Calculated properties

vdW-DF3-opt2 gives BiInTe (010) (space group Pnma, no. 62) (film thickness 6.7 Å) (remark: doubtful: it includes the strain energy of another functional's geometry) a specific surface energy of 0.48 J/m^2.
GGA-PBEsol predicts that Sn6Cu5Co (space group R-3, no. 148) (remark: without LO-TO splitting) has a highest-frequency Γ mode without LO–TO splitting of 245 cm^-1.
r²SCAN predicts that Sn_Ga in AlGa2In3Sb6 (space group P-4m2, no. 115) (sublattice concentration 1/4) has a calculated electronic gap between occupied and empty levels of 0.000 eV.
r²SCAN gives K4Cs2I5Br (space group Amm2, no. 38) a mean atomic volume of 49.0 Å³ per atom.
GGA-PBEsol gives Va_Al⁰ (next to 8 Al and 4 V) in Al5Mn2V (space group I4/mmm, no. 139) (32-atom host supercell) a density of electronic states g(E) within roughly 0.4 eV on either side of the Fermi level of 0.521 states/eV per atom, a spin polarization around the Fermi energy of -30.55 %, a total magnetic moment per cell of 18.3 μB and a largest local spin magnetic moment μ_spin of 2.269 μB.
PET-OMAD-S (machine-learned potential) gives As_P⁰ in ordered AlP0.5As0.5 (space group R-3m, no. 166) (32-atom cell, μ_i = μ_i(pure element)) a formation enthalpy of 0.34 eV.
HSE predicts that the (001) surface of GdBiO4 (space group P21/c) (7.7 Å film) has a largest local spin magnetic moment μ_spin of 6.922 μB.
r²SCAN gives NiCa2 (010) (space group Pnma, no. 62) (film thickness 9.9 Å) a density of electronic states g(E) within roughly 0.2 eV on either side of the Fermi level of 0.844 states/eV per atom.
BEEF-vdW gives the (010) surface of LiPoO2Br (space group P21/m) (6.1 Å film) (remark: doubtful: it includes the strain energy of another functional's geometry) a specific surface energy of 0.43 J/m^2.
r²SCAN predicts that W substituting for Re in NaReF6 (space group Fm-3m) (1 in 4) has a length of lattice vector a of 8.307 Å and a volumetric strain based on volume per atom of 0.121 %.
r²SCAN predicts that ordered Cd0.4Hg0.2Mg0.4S0.8Se0.2 (space group Imm2, no. 44) has a formation enthalpy of -0.91 eV/atom.
OFR2 predicts that In_Au (next to 4 Au and 8 Pd) in Au3Pd4Ti (space group C2/m, no. 12) (sublattice concentration 1/12) has a density of electronic states g(E) within roughly 0.4 eV on either side of the Fermi level of 0.508 states/eV per atom.
r2SCAN+rVV10 predicts that Mg_Mn (6-fold site) in Mn3Cr3Te8 (space group R-3m, no. 166) (sublattice concentration 1/6) has a density of electronic states g(E) within roughly 0.4 eV on either side of the Fermi level of 0.200 states/eV per atom, a spin polarization around the Fermi energy of 98.38 %, a total magnetic moment per cell of 41 μB and a largest local spin magnetic moment μ_spin of 4.387 μB.
PET-OMat-S+D3(BJ) (machine-learned potential) predicts that In_Mg (next to 3 Se and 1 Te) in Cd4Mg2Se3Te3 (space group Cm, no. 8) (sublattice concentration 1/6) has a ΔE_sub of 1.77 eV.
LDA predicts that a (110) slab of CuScSe2 (roughly 11 angstroms thick, using the ordered phase's crystallographic axes, outermost selenium atoms replaced by tellurium) has an EA of 4.59 eV.
HISS gives ScYRb2S4 (11-20) (space group P-3m1, no. 164) (film thickness 7.8 Å) an EA of 1.55 eV.